{"compound": "orthorhombic WPt2", "space_group": "Immm", "system": "(110) top surface, current in that plane and perpendicular to [1-11], single crystal with fully diffuse surfaces", "method": "r2SCAN + a Boltzmann size-effect model", "remark": "not checked against measurements; its bulk resistivity comes from a calculation that missed its lab check", "resistivity at 295 K for a film thickness of 5 nm [uOhm cm]": 36.6, "resistivity at 295 K for a film thickness of 10 nm [uOhm cm]": 29.4, "resistivity at 295 K for a film thickness of 20 nm [uOhm cm]": 25.7}
{"compound": "gas-phase formation of In(CH3)Cl2 and Ga(CH3)2Cl from InCl3 and Ga(CH3)3 via ligand exchange", "method": "collision theory for hard spheres 5 Å across", "remark": "not checked against measurements; no saddle was found, and the real rate may be far lower", "upper bound on log10(k∞/cm³ molecule⁻¹ s⁻¹) at 100 °C": -9.6, "upper bound on log10(k∞/cm³ molecule⁻¹ s⁻¹) at 200 °C": -9.5, "upper bound on log10(k∞/cm³ molecule⁻¹ s⁻¹) at 300 °C": -9.5, "upper bound on log10(k∞/cm³ molecule⁻¹ s⁻¹) at 400 °C": -9.5}
{"compound": "silicon-doped GaSb (F-43m) with a dopant concentration of 2.7×10²⁰ atoms/cm³ (1.56% of the gallium replaced)", "system": "periodic array of neutral dopants, at the undoped r2SCAN+rVV10 lattice", "method": "DFT (r2SCAN)", "remark": "the same calculation in HSE06 missed its lab check", "spin-orbit correction to the optical effective mass m*_opt in a rigid-band model of the pristine host at equal electron density [%]": 1}
{"compound": "the reaction SiHCl3* → SiCl3* + H* on Si-terminated MnP-type RhSi(011) (axes b < a < c) precovered with 12.6 Si per nm²", "system": "1.58 nm² cell", "method": "r2SCAN+rVV10//rev-vdW-DF2", "remark": "the same calculation in rev-vdW-DF2 missed its lab check on clean surfaces' barriers; the search may have missed a lower arrangement of the layer; it binds differently on the clean surface", "transition-state destabilization relative to the clean surface, both energies referenced to the gas (positive = less stable) [eV]": 0.41}